Calculated properties

Task: estimate the MS-B86bl result for a substitutional Ca impurity at the K site in potassium rhodium selenide KRhSe2 (space group R-3m, rhombohedral) (1 out of 7).
Answer: calculated max. energy gap near EF 0.981 eV and calculated energy separation between the highest filled and lowest empty states 0.000 eV

Q: What does DFT-HSE06 give for Ge substituting for As in In4P3As (space group Pmm2) (1 in 4) (remark: doubtful: it includes the strain energy of another functional's geometry)?
A: The substitution energy is 1.9 eV.

Task: estimate the PET-MAD-S 1.6 (machine-learned potential) result for Ra2NaAg3Si2S8 (space group P2) (remark: doubtful: the cell and its end members may not have kept one structure).
Answer: ΔE_mix vs. I222 RaAg2SiS4 and I222 RaNa2SiS4 -1.558 meV atom⁻¹

Task: estimate the r2SCAN+SOC result for the (001) surface of Ti3MoIr (space group Cmcm) (8.8 Å film) (remark: doubtful: it includes the strain energy of another functional's geometry).
Answer: surface energy per unit area 2.3 J m-2

Task: estimate the DFT-PBEsol result for a (10-10)-oriented surface of Ti-Zn-Al compound Ti2ZnAl3 (space group P6_3/mmc, hexagonal) (d_slab = 13.3 Å).
Answer: work function Φ 4.2 eV

Q: What does AM05 give for a substitutional W impurity at the Zr site in Zr-Pt-Sn compound ZrPt6Sn (space group P4/mmm, tetragonal) (1 out of 4)?
A: The density of electronic states g(E) within roughly 0.4 eV on either side of the Fermi level is 0.463 states/eV per atom.

Task: estimate the DFT-HSE06 result for a (100)-oriented surface of Rh-Pt compound Rh5Pt2 (space group I4/mmm, tetragonal) (d_slab = 5.4 Å) (remark: doubtful: it includes the strain energy of another functional's geometry).
Answer: surface energy per unit area 2.4 J m-2

Task: estimate the DFT-r2SCAN result for the yttrium neptunium antimonide YNpSb2 (space group P4/mmm, tetragonal).
Answer: net spin moment 1.0 μ_B/atom

Task: estimate the DFT-r2SCAN result for Cd5Hg2ZnS8 (space group P1).
Answer: calculated max. energy gap near EF 1.164 eV and calculated energy separation between the highest filled and lowest empty states 1.164 eV

Task: estimate the HSE12 result for a (11-20)-oriented surface of titanium tin bismuth nitride Ti4SnBiN2 (space group P-6m2, hexagonal) (d_slab = 8.0 Å).
Answer: density of electronic states g(E) within roughly 0.2 eV on either side of the Fermi level 0.333 states/eV per atom

Q: What does optB86b-vdW give for a neutral O vacancy (4-fold site) in antarcticite (CaH12O6Cl2) (vs. pure elements, 42 atoms/cell) (remark: doubtful: it includes the strain energy of another functional's geometry)?
A: The formation enthalpy is 3.5 eV.

Task: estimate the r2SCAN+rVV10 result for neutral Zn on the Ni site in nickel zinc arsenide NiZnAs (space group P4/nmm, tetragonal) (vs. pure elements, 24 atoms/cell).
Answer: formation enthalpy 0.9 eV

Q: What does DFT-HSE06 give for a substitutional Mn impurity at the Ti site in Ti2Nb2C3N (space group R-3m, rhombohedral) (1 out of 8)?
A: The density of electronic states g(E) within roughly 0.4 eV on either side of the Fermi level is 0.237 states/eV per atom.

Task: estimate the MS2 result for Sn substituting for Al in zinc-blende AlAs (space group F-43m) (6.25% Sn) (remark: doubtful: the moment doesn't fit the electron count, so bands are partly filled on this k-mesh).
Answer: total spin magnetic moment of the cell 0.703 Bohr magnetons and maximum local spin moment 0.110 Bohr magnetons

Task: estimate the HISS result for a neutral Ca vacancy in Ca-La-Y-Ru compound CaLaY2Ru (space group P4/mmm, tetragonal) (calculated in a cell of 30 atoms).
Answer: density of electronic states g(E) within roughly 0.4 eV on either side of the Fermi level 0.742 states/eV per atom

Task: estimate the DFT-r2SCAN result for a (10-10)-oriented surface of Y3Sb2S (space group P-3m1, trigonal) (d_slab = 3.6 Å).
Answer: surface energy per unit area 1.3 J m-2

Task: estimate the DFT-PBEsol result for the Ni-Ag-Al compound Ni3Ag3Al2 (space group Pmm2, orthorhombic).
Answer: mean atomic volume 14 Å^3/atom

Q: What does PET-MAD-S 1.6 (machine-learned potential) give for the La-Au-Ga-Al compound La2Au3GaAl4 (space group P-4m2, tetragonal)?
A: The C44 is 43.72 GPa and the polycrystalline Poisson's ratio ν (Hill average) is 0.317.

Task: estimate the PBEsol+D3(BJ) result for a (001)-oriented surface of potassium magnesium hydride K2MgH4 (space group I4/mmm, tetragonal) (d_slab = 13.4 Å).
Answer: E_vac − E_VBM 3.5 eV

Q: What does HISS give for ordered In0.75Al0.25As (space group P3m1, trigonal)?
A: The calculated direct gap Eg,dir is 1.147 eV.

Q: What does PET-OMAD-S (machine-learned potential) give for CaAuAl (space group P-62m)?
A: The polycrystalline shear modulus in the Voigt-Reuss-Hill approximation is 30.85 GPa, the polycrystalline Young's modulus (Hill) is 80.68 GPa, the C11 is 102.2 GPa, the C12 is 44.60 GPa, the C13 is 57.69 GPa and the C33 is 106.8 GPa.

Q: What does DFT-PBEsol give for a (110)-oriented surface of Pd-Au-Zn compound Pd2AuZn (space group Fm-3m, cubic) (d_slab = 8.8 Å)?
A: The surface energy per unit area is 1.4 J m-2.

Task: estimate the HISS result for the Ti-Zn-Bi compound Ti6ZnBi (space group P-6m2, hexagonal).
Answer: density of electronic states g(E) within roughly 0.4 eV on either side of the Fermi level 0.638 states/eV per atom

Q: What does DFT-r2SCAN give for a neutral Sn vacancy (next to 4 Ge) in Sn3Ge8Si (space group Pmm2, orthorhombic) (calculated in a cell of 24 atoms)?
A: The calculated energy separation between the highest filled and lowest empty states is 0.000 eV.